Simulation summary

[r2SCAN meta-GGA] B20 MnSi(100) (P213, no. 198): r2SCAN molecular adsorption energy of H2O = -0.69 eV
[r2SCAN meta-GGA] orthorhombic Ga1 Ni2 Re1 Ti2 (Cmcm, no. 63): K0 = 194 GPa
[DFT (PBEsol)] Nb2AuN (Cmcm): K0 = 233 GPa
[HSE06 hybrid DFT] monoclinic Br4 Hg1 Mg3 S2 (C2/m, no. 12): calculated direct band gap = 4.34 eV, D_calc = 3.93 g/cm^3, energy relative to competing phases = -7 meV per atom
[DD-r²SCANH with spin-orbit coupling] kesterite Cu2BeSnS4: calculated Eg = 1.69 eV
[HSE06 hybrid DFT] triclinic Ba3 Cu1 Ge2 Li3 S12 Si1 Zn1 (P1, no. 1): calculated Eg = 3.47 eV
[r2SCAN meta-GGA] Ce8Pt2ZrO20 (Cmmm): calculated Eg = 0.00 eV
[the study of a defect in HSE06 (on r²SCAN's structures)] tetragonal K1 Mg1 P1 (P4/nmm, no. 129), Si on the P site (Si(P)): HSE06 donor charge transition level below the conduction band minimum = 2.13 eV, HSE06 acceptor ionisation energy of the defect, measured from the top of the valence band = 0.95 eV, HSE06 depth of the defect's deepest level from the nearer band edge = 0.95 eV
[r²SCAN+U] kagome-staircase Ni3V2O8, neutral O monovacancy (v(O)): ΔM_tot per vacancy = 0.00 μB
[r2SCAN meta-GGA] NbNi8 (I4/mmm): magnetic moment = 0.28 μB per atom
[r2SCAN meta-GGA] tetragonal Al4 F24 In1 Li1 Na2 Rb8 (P4/mmm, no. 123): cell volume per atom = 14.8 Å^3/atom
[r²SCAN+U] monoclinic Ni2 O8 Si2 Ti1 (Pc, no. 7): heat of formation = -2.52 eV/atom
[r2SCAN meta-GGA] orthorhombic S4 Tb2 Zn1 (Pnma, no. 62): modulus of rigidity = 29 GPa, Young modulus = 77 GPa
[r2SCAN meta-GGA] triclinic Ge6 La5 Th3(01-2) (P1, no. 1): specific surface energy = 1.07 J m-2
[r2SCAN meta-GGA] tetragonal Sb1 Se1 Ta8 (P42/mmc, no. 131): magnetic moment = 0.00 μB per atom
[r2SCAN meta-GGA] Bi4Si3O12 (I-43d): calculated band gap volume deformation potential = -1.57 eV, pressure derivative of the band gap = 24.0 meV per GPa, calculated hydrostatic deformation potential of the lowest direct gap (dE_g^dir/dlnV) = -0.83 eV
[r²SCAN+rVV10] Ta2Te (P4/nmm): D_calc = 12.58 g/cm^3, energy relative to competing phases = 2 meV per atom, crystal binding energy relative to isolated atoms = 6.65 eV/atom, density of states at the Fermi level = 0.82 per eV per atom
[r²SCAN+rVV10] triclinic As1 K1 Mo2 O12 V2 (P1, no. 1): K0 = 33 GPa
[HSE06 hybrid DFT] LiCuZnSiS4 (I-4): calculated direct band gap = 3.58 eV
[r²SCAN+rVV10] orthorhombic Hg1 Te3 Zn2 (Imm2, no. 44): K0 = 49 GPa
[HSEsol] triclinic At1 Ba8 Bi8 Cl39 (P1, no. 1): calculated Eg = 2.89 eV
[r²SCAN+rVV10] LaIr3B2 (P6/mmm), (0001) surface: specific surface energy = 2.19 J m-2
[r²SCAN+D4] trigonal Cd1 Ge11 Te12 (P3m1, no. 156): magnetic moment = 0.00 μB per atom
[DD-r²SCANH with spin-orbit coupling] triclinic In1 P5 Ru1 Si2 (P1, no. 1): calculated Eg = 1.51 eV